{"formula": "HfCp(NMe2)3 adsorbed on Si(100)-(2×1), with one H on each dimer atom", "case": "non-dissociative adsorption, θ = 0.85 nm⁻²", "xc": "ωB97M-V//r2SCAN+rVV10", "remark": "not checked against measurements", "electronic adsorption energy ΔE_ads, exothermic negative [eV]": -0.79}
{"formula": "Zr(NMe2)4 adsorbed on α-quartz SiO2(0001) with 9.7 geminal silanols per nm²", "case": "non-dissociative adsorption, θ = 0.70 nm⁻²", "xc": "RPBE-D3//r2SCAN+rVV10", "remark": "the same calculation in r2SCAN+rVV10 missed its lab check; at best metastable, as a reacted form is lower in r2SCAN+rVV10", "electronic adsorption energy ΔE_ads, exothermic negative [eV]": -0.68}